First-principles data

[r²SCAN-D4//ωB97X-D3(BJ)] the gas-phase oxidative addition Rh(CH2CHCH2)(CO) + NH3 → RhH(CH2CHCH2)(NH2)(CO) (remark: the same calculation in ωB97M-V missed its lab check on transition metals' reaction enthalpies): molar reaction enthalpy ΔrH at T = 298 K = -19.8 kJ mol⁻¹
[PBE0-D3(BJ)] the gas-phase reaction AlHCl2 → AlCl + HCl (remark: the same calculation in ωB97M-V missed its lab check): enthalpy change for the reaction at 298 K = 213.1 kJ mol⁻¹, reaction entropy at 298 K and 1 bar = 126 J/(mol K)
[ωB97M-V//ωB97X-D3(BJ)] TiF4 + CH3OH → Ti(CH3O)F3 + HF (gas-phase protonolysis) (remark: this method missed its lab check on transition metals' reaction enthalpies): molar reaction enthalpy ΔrH at T = 298 K = 20.8 kJ mol⁻¹, ΔrG(100 °C, 1 bar) = 19.1 kJ mol⁻¹, ΔrG(200 °C, 1 bar) = 19.5 kJ mol⁻¹, ΔrG(300 °C, 1 bar) = 19.9 kJ mol⁻¹, ΔrG(400 °C, 1 bar) = 20.4 kJ mol⁻¹
[ωB97M(2)//PBE0-D3(BJ)] the gas-phase reaction Si(nPr)Cl3 + H2O → SiCl3(OH) + C3H8: ΔH(298 K) of reaction = -86.0 kJ mol⁻¹